With transition-state theory on r²SCAN+rVV10, we obtain for (cyclopentadienyl)tris(dimethylamido)hafnium adsorbed on a full inhibitor layer of acetic acid (bound by AcOH + NH2* → C2H3O2* + NH3; 4.3 per nm²) on NH2/NH-terminated amorphous Si3N4 (4.3 NH2/nm², 4.3 NH/nm²) (surface cell area 1.16 nm²) (remark: not checked against measurements; one patch of a glass that a learned potential made; the slab has a lower form; with estimated vibrations) an Ea(molecular desorption, 250 °C) in the Arrhenius rate law of 0.76 eV, a log10(ν_des / s⁻¹) for desorption of the intact molecule at 250 °C of 19.1, a log10 of the rate coefficient for molecular desorption in s⁻¹ at 150 °C of 10.0, a log10 of the rate coefficient for molecular desorption in s⁻¹ at 250 °C of 11.7 and a log10 of the rate coefficient for molecular desorption in s⁻¹ at 350 °C of 12.9. With r²SCAN+rVV10, we obtain for monoclinic (P21/c) HfO2 with Ce on 6.25% of the cation sites (clamped to the polar phase's (001) plane at +2% biaxial strain, in its own lowest orientation, one quasi-random Hf30Ce2O64 cell) (remark: not checked against measurements) a total energy difference with respect to the Pca2_1 ferroelectric film of -60.7 meV per formula unit. Calculations on a W atom (in C8H19N2OW; bonded to 2 N and O, and to O of the surface) of the adsorbed product of the step O-W(NtBu)2(NMe2)* + H2O → O-W(NtBu)2(OH)* + HNMe2 (earlier: W(NtBu)2(NMe2)2 binds at O-H and loses NMe2 as HNMe2) on α-cristobalite SiO2(101) surface with 4.9 single silanol groups per nm² (adsorbate coverage of 0.61 per nm²) with PBEsol ΔSCF on r²SCAN+rVV10 geometries (remark: not checked against measurements; the product may have lower forms; less sure for a transition metal in a compound) yield a core-level W 4f7/2 binding-energy shift (relative to W bonded to 4 N in gaseous W(NtBu)2(NMe2)2) of 1.15 eV. With hybrid DFT (HSE06), we obtain for B on Al's site next to Si on Al's site in wurtzite AlN in P63mc (in its lowest form at each charge) (remark: not checked against measurements) a lowest principal value of the defect elastic dipole, q = +1, Fermi energy at the valence-band maximum (expansion positive) of -21.1 eV, a median eigenvalue of Pij for q = +1 and EF = Ev (positive = lattice expansion) of -14.7 eV and a P1 in the +1 charge state for EF = Ev (elastic dipole principal values ordered P1 ≥ P2 ≥ P3, positive for dilatation of the crystal) of -7.2 eV. With r²SCAN+rVV10, we obtain for the reaction O-[C4H12NSi]* + MoCl5 → O-MoCl4* + [C4H12NSi]Cl at a full inhibitor layer of bis(dimethylamino)dimethylsilane (bound by SiMe2(NMe2)2 + H* → SiC4H12N* + C2H7N; 1.7 per nm²) on amorphous HfO2 with 6.7 OH per nm² (1.19 nm² cell) (remark: not checked against measurements; one patch of a glass that a learned potential made; other bonds change too) a reaction energy to the adsorbed products, relative to the separated reactants of -1.22 eV and an E(separated products) − E(separated reactants) of -0.47 eV. With DFT (PBEsol), we obtain for Mo_2 on monolayer h-BN (most stable structure located, not reacted with the substrate) (remark: the same calculation in r2SCAN+rVV10 missed its lab check; a cluster changed between flat and heaped in this method; the flat form isn't level) an energy released per atom when isolated adatoms aggregate into the cluster (positive if exothermic) of 2.33 eV, a single-atom removal energy, referenced to an isolated adatom on the surface of 4.66 eV, an excess energy per atom relative to the bulk metal of 4.64 eV and a per-atom atomisation energy of the adsorbed cluster into gas-phase atoms, leaving the clean slab of 2.48 eV. With PW6B95-D3(BJ)//ωB97X-D3(BJ), we obtain for the reactant complex of the gas-phase reaction Al(CH3CH(CH3)O)(CH3)2 + Si(O)(OSiH3)3 → Al(CH3CH(CH2)O)(CH3)2 + Si(OH)(OSiH3)3 (doublet; second reactant: a molecular model of a non-bridging oxygen, which is an Si-O radical; surface modeled: silica) (remark: not checked against measurements) a ΔH_298 with respect to the isolated reactants of -286.2 kJ/mol. Calculations on F_i in amorphous InGaZnO4 with a low mass density of 4.75 g/cm³ (fluoride site in the -1 state, F–cation distances 2.05 Å (Ga), 2.24 Å (In), 2.31 Å (In), EF at the CB edge, vs. ½F2) with hybrid DFT (HSE06) (remark: a learned potential made the glass; not checked against measurements; one site in one model) yield a formation energy in charge state -1 of -3.27 eV. With HSE06 (partly with r²SCAN force constants) + T-matrix and Boltzmann transport, we obtain for a substitutional tellurium impurity (Te_Ge) in germanium (Ge) (q = +2, defect density 1×10²⁰ cm⁻³, without phonon-carrier scattering) (remark: the same calculation in r2SCAN missed its lab check on dopants that give free carriers; from a small supercell, whose images affect the defect strongly) a mean defect scattering rate of 0.5 THz phonons of 0.017 ns⁻¹, a mean defect scattering rate of 1 THz phonons of 0.36 ns⁻¹, a mean defect scattering rate of 1.5 THz phonons of 3.7 ns⁻¹, a mean defect scattering rate of 2 THz phonons of 40 ns⁻¹, a mean defect scattering rate of 3 THz phonons of 23 ns⁻¹ and a mean defect scattering rate of 4 THz phonons of 15 ns⁻¹. Calculations on Ga on Ag's site at the intrinsic stacking fault on (111) in Ag in Fm-3m (relative to its site in the bulk) with r²SCAN (VASP) (remark: not checked against measurements) yield an E_seg (hexagonal stacking, 1.2 Å from the fault midplane) of -0.017 eV, a site energy ΔE in a cubic (ABC) stacking environment, 3.6 Å from the central plane of the planar defect of 0.001 eV, a site energy ΔE in a cubic (ABC) stacking environment, 5.9 Å from the central plane of the planar defect of 0.002 eV and a site energy ΔE in a cubic (ABC) stacking environment, 10.7 Å from the central plane of the planar defect of 0.000 eV. Calculations on the decomposition of Al(N(CH3)2)2I* to Al(N(CH3)2)I* and N(CH3)2* on the Al/Sc-terminated (111) surface of Al3Sc with r²SCAN+rVV10//rev-vdW-DF2 (remark: this method puts whole depositions too far uphill) yield a surface reaction energy ΔE, each adsorbate in its own cell of 0.12 eV. With r²SCAN+rVV10, we obtain for one Bi atom on free-standing graphene with a six-atom hole (one ring) whose 6 rim atoms are replaced by O (at the transition state for passing through) (remark: the top is a crossing of two electronic states) an out-of-plane distance from the centre plane of the sheet of 0.36 Å, an electrons lost by Bi according to Bader charge analysis of 0.41 e, a shortest Bi–O interatomic distance of 2.85 Å and a deformation energy of the sheet of 0.05 eV. With rev-vdW-DF2, we obtain for the loss of one H atom from adsorbed CH3C(O)CHCCHC to the Ir(111) surface, leaving CH2C(O)CHCCHC* and H* (remark: this method missed its lab check) an intrinsic activation energy of the surface step, from the adsorbed reactant of 0.77 eV. With harmonic transition-state theory on rev-vdW-DF2, we obtain for the reaction Al(CH3)3Cl* → Al(CH3)2Cl* + CH3* on Rh(111) (remark: this method missed its lab check on barriers; a pose with a barely broken bond is lower; an earlier saddle may be higher) a log10 of the forward rate constant in s⁻¹ at 200 °C of 12.4, a log10 of the forward rate constant in s⁻¹ at 300 °C of 12.5 and a log10 of the forward rate constant in s⁻¹ at 400 °C of 12.6. Calculations on the Σ25 (430)[001] symmetric tilt grain boundary in rock-salt ZrN with DFT (PBEsol) (remark: not checked against measurements; may depend on the cell's size) yield an ideal work of separation of 2.81 J/m^2. Calculations on the removal of one surface atom as SiCl4(g) on rearranged form of bare C54-TiSi2(001), after adsorbing 15.3 Cl per nm² (1.57 nm² cell) with r²SCAN+rVV10 (remark: not checked against measurements; a rebuilt layer, which a real surface needn't reach; an upper bound) yield a ΔE_removal at the most favorable site found, with any ligands drawn from the surface of 0.64 eV. With ωB97M-V//ωB97X-D3(BJ), we obtain for gaseous TeBr(NH2) (name: amidobromotellurium) (remark: not checked against measurements) a vertical IP of 8.50 eV, a first adiabatic ionization energy of 8.26 eV, a vertical first electron affinity of 0.34 eV, an EA_ad of 1.58 eV and a first VDE of the corresponding monoanion of 2.72 eV. With r²SCAN+rVV10, we obtain for SiMeCl3 adsorbed on bare Ru(0001) (coverage 0.99 × 10¹⁴ cm⁻², molecular state) (remark: at best metastable, as a reacted form is lower in r2SCAN+rVV10) a net Bader charge of the adsorbate of -0.01 e and an adsorbate-induced work function change of -0.99 eV. Calculations on w-Al0.67Sc0.33N:Gd with Gd at 2.08% of cation sites (σ = 0, monodomain, single SQS configuration, Al31Sc16GdN48) with hybrid DFT (HSE06) (remark: the same calculation in r2SCAN+rVV10 missed its lab check) yield a d33 of 23.4 pm/V, a d31 of -8.5 pm/V, a d15 of -2.4 pm/V and an effective piezoelectric coefficient d33,f of a clamped film along c of 12.42 pm/V. Calculations on the loss of one H atom from adsorbed MoHO2Cl to the Mo(110) surface, leaving MoO2Cl* and H* with r²SCAN+rVV10//rev-vdW-DF2 (remark: this method puts whole depositions too far uphill) yield a surface reaction energy ΔE, each adsorbate in its own cell of -0.26 eV. With PBE0-D3(BJ)//ωB97X-D3(BJ), we obtain for the gas-phase dissociative ionization e⁻ + ZrCl4(CO) → ZrCl3(CO)⁺ + Cl + 2 e⁻ (remark: not checked against measurements) a thermochemical onset at 0 K of 11.70 eV. Calculations on a Ga atom (bonded to 4 O; 2.98 Å from the defect) at interstitial H (charge -1; as H on metal; nearest metals Zn at 1.7 Å, In at 1.9 Å, Zn at 2.5 Å, Ga at 3.0 Å and In at 3.1 Å) in amorphous In-Ga-Zn-O (In:Ga:Zn = 3:1:1) with DFT (r2SCAN) (remark: not checked against measurements; a learned potential made the glass; usually not the lowest form at this charge; without the cell's charged background, about 0.2 eV higher per unit of positive charge; with the core hole its sign may differ) yield an initial-state Ga 1s core-level binding energy shift relative to the Ga average in the defect-free film of -0.15 eV and a ΔEB(Ga 1s, initial state) with respect to the same site in the defect-free cell of -0.20 eV. With r²SCAN with semicore states, we obtain for a Zn atom (bonded to 4 O at 1.93 to 2.01 Å) in amorphous In-Ga-Zn-O (In:Ga:Zn = 4:2:3) (quenched structure 2, no defects) (remark: such values missed their lab check; a learned potential made the glass) a QCC C_Q for Zn-67 of -18.2 MHz. Calculations on the reaction IrH(PF3)4(g) + 1/2 Si2H6(g) → IrSi(s) + 4 PF3(g) + 2 H2(g) with rev-vdW-DF2 (remark: this method missed its lab check, putting depositions too far uphill) yield a ΔE_rxn (electronic) of 0.42 eV, a reaction free energy at 200 °C with each gas at 1 bar of -2.98 eV, a reaction free energy at 300 °C with each gas at 1 bar of -3.61 eV and a reaction free energy at 400 °C with each gas at 1 bar of -4.24 eV. With ωB97X-D3(BJ), we obtain for the formation of Hf(N(CH3)2)Cl3 and Al(N(CH3)2)2Cl from HfCl4 and Al(N(CH3)2)3 via gas-phase ligand exchange a R_Hf–Cl (reacting bond in reactant 1) of 2.31 Å, a Hf–Cl Mayer bond order in the first reactant (reacting bond) of 1.17, a Hirshfeld charge of Hf in the first reactant of 0.66 e, a length of the reacting Al–N bond in the second reactant of 1.78 Å, a Mayer bond order of the reacting Al-N bond in the second reactant of 1.11 and a Hirshfeld charge of the aluminum atom in the second reactant of 0.58 e. Calculations on the oxidative attack of CH3C(O)OOH on the Si–H bond of the SiGe model cluster SiH2(GeH3)-H in aqueous solution (explicit solvation by 3 further H2O, 1 mol/L etchant, a pathway other than the lowest identified, oxidation proceeding in one step) with r²SCAN-D4/SMD//B3LYP-D4 (remark: this method missed its lab check) yield a Gibbs free energy barrier at 25 °C (largest rise from the reactants or any preceding minimum) of 82.8 kJ/mol. With transition-state theory with Eckart tunneling on ωB97M-V//ωB97X-D3(BJ), we obtain for the gas-phase abstraction MoO2F2 + CH3 → MoO2F + CH3F (remark: not checked against measurements) a log10(k∞/k_coll) at 100 °C of -18.4, a log10(k∞/k_coll) at 200 °C of -15.4, a log10(k∞/k_coll) at 300 °C of -13.4 and a log10(k∞/k_coll) at 400 °C of -11.9. With RPBE, we obtain for the Ti vacancy on Si/Ti-terminated FeB-type TiSi(101) (ideal cut, lowest-energy termination) (remark: the same calculation in r2SCAN missed its lab check on pure metals' adatoms; a lower path may exist) a migration energy Em for motion along [010] of 1.93 eV and an effective diffusion barrier along [010], formation energy plus migration barrier, stoichiometric crystal at 300 °C of 2.80 eV. Calculations on the gas-phase reaction BiH3 → BiH2 + H with CCSD(T)//PBE0-D3(BJ) (remark: not checked against measurements) yield a bond dissociation energy at 298 K (as an enthalpy) of 246.1 kJ/mol. With DFT (r2SCAN), we obtain for an O atom (of a hydroxyl; neighbours Zn at 1.98 Å (which has 3 O), Zn at 2.06 Å (5 O), In at 2.27 Å (7 O); H at 0.972 Å; 0.97 Å from the defect) at interstitial H (charge -1; as a hydroxyl; nearest metals Zn at 2.4 Å, Zn at 2.5 Å, Zn at 2.5 Å, Zn at 2.5 Å and Zn at 2.6 Å) in amorphous oxide of In and Zn in the atomic ratio 1:5 (remark: such values missed their lab check; a learned potential made the glass; it may ionize in a larger cell; metals trap two of the electrons, and in HSE06 such forms are almost never as stable as charge +1) a C_Q (e²qQ/h) of ¹⁷O of -6.59 MHz and an EFG asymmetry parameter η of 0.27. With DFT (r2SCAN), we obtain for LaAg2In in Fm-3m (structure optimized with r2SCAN) (remark: the lattice has imaginary phonons at 295 K in one or more functionals) a Fermi velocity averaged over the Fermi surface of 6.89 ×10⁵ m/s. With a collision-limit estimate on ωB97M(2)//PBE0-D3(BJ), we obtain for the gas-phase reaction WF5(OH) → WF4(OH) + F (remark: not checked against measurements) a log10 of the upper-bound first-order rate constant (s⁻¹) in the high-pressure limit at 200 °C of -33.5, a log10 of the upper-bound first-order rate constant (s⁻¹) in the high-pressure limit at 300 °C of -24.7 and a log10 of the upper-bound first-order rate constant (s⁻¹) in the high-pressure limit at 400 °C of -18.5.